At the TASK level, an O vacancy with added 2 H near the interface of amorphous Al2O3 on β-Ga2O3(-201) (1.1 Å into the β-Ga2O3 from interface 1) (remark: one site in one model; a metastable level in HSE06; the passivant doesn't stay bonded at the defect; includes a wider rearrangement of the stack; the same calculation in HSE06 missed its lab check) shows a transition level above valence band of β-Ga2O3 (+4/+3) of 1.92 eV and a transition level above valence band of β-Ga2O3 (+3/+2) of 0.73 eV.